DFT results

## hexagonal Zr₅GeSb₃ (No. 193), (101̄0) face
RPA, on RPBE's structures results
RPA adsorption energy of CO: -1.65 eV